DFT results

According to PBEsol ΔSCF on r²SCAN geometries, the Mg(Zn)–Na(Zn) center in zincite (ZnO) (charge -1, atom: Na with 4 O at 2.18 to 2.19 Å, part of the defect) (remark: such values missed their lab check, which had only other elements) has a Na 1s BE shift referenced to the sodium-on-zinc defect with charge -1 of 0.01 eV.